DFT results

Q: What does r2SCAN+rVV10 give for Pt3S4Se2 [P3m1, No. 156]?
A: The volume is 19.5 Å³ per atom.